First-principles data

Formula	Space group	Case	Theory	Remark	Result
hexagonal Be$_3$SiV$_2$	P6$_3$/mmc	-	r2SCAN	-	shear modulus 173 GPa; Young's modulus 395 GPa
Au(111) on V2C(111) (ζ-Fe2N structure)	-	-	r²SCAN+rVV10	-	work of separation 2.83 J/m²; work of adhesion (at most twice the metal's surface energy) 2.45 J/m²; contact angle 0 degrees; spacing 1.55 Å
Pm-3m KMgF3(100) on I41/a BaMoO4(001)	-	-	r²SCAN+rVV10 with HSE06 band edges	-	valence offset (film less substrate) -0.852 eV; conduction offset (film less substrate) 3.42 eV
I4/mmm SnF4(001) on Fm-3m HgF2(110), fit 2	-	-	r²SCAN+rVV10	-	work of separation 0.173 J/m²; shortest distance across 2.65 Å; interface dipole -0.175 eV
InAs$_{0.3125}$P$_{0.6875}$/ZnTe heterojunction, coherently strained to (110)-oriented InAs	-	-	HSE06+SOC	this method failed a lab check: barrier for electrons	electron barrier from the first layer into the second 1.40 eV
MgO(001) with a Fe(110) overlayer	-	-	r²SCAN+rVV10	-	spacing 2.49 Å
cubic CsMgNbO$_4$	F-43m	-	r2SCAN	-	volume 23.3 Å³ per atom
CuBr(110) (F-43m) on top of RhF$_3$(10-14) (R-3c)	-	-	r²SCAN+rVV10	-	work of separation 1.19 J/m²; shortest distance across 1.89 Å; interface dipole -2.17 eV
NbN(100) (Fm-3m) on top of NaF(100) (Fm-3m), fit 2	-	-	r²SCAN+rVV10	this method failed a lab check: work of separation	work of separation 0.446 J/m²
BaF$_2$(111) (Fm-3m)/BN(0001) (P6$_3$/mmc) stack	-	-	r²SCAN+rVV10 with HSE06 band edges	-	valence offset (film less substrate) -2.44 eV; conduction offset (film less substrate) 0.877 eV
trigonal LiN$_3$Si$_2$	P3$_1$	-	r2SCAN	-	net magnetic moment 0.00 μB per atom
SrSnO$_3$(001) (Pnma)/CuInSe$_2$(110) (I-42d) stack	-	-	r²SCAN+rVV10 with HSE06 band edges	-	valence offset (film less substrate) -2.45 eV; conduction offset (film less substrate) 0.381 eV
orthorhombic In$_5$Mg$_7$N$_5$S$_{15}$Zn$_8$	Pmc2$_1$	-	r2SCAN	-	shear modulus 32 GPa; Young's modulus 86 GPa
C2/m TaAs2(20-1) on Fm-3m K2Te(110)	-	-	r²SCAN+rVV10	this method failed a lab check: work of separation	work of separation 0.610 J/m²
PdCoO$_2$(0001) (R-3m) on top of BaAg$_5$(0001) (P6/mmm)	-	-	r²SCAN+rVV10	-	work of separation 3.38 J/m²; shortest distance across 2.17 Å; contact potential 4.82 eV
V4N	P3121	(01-11) surface	r2SCAN	-	work function 4.15 eV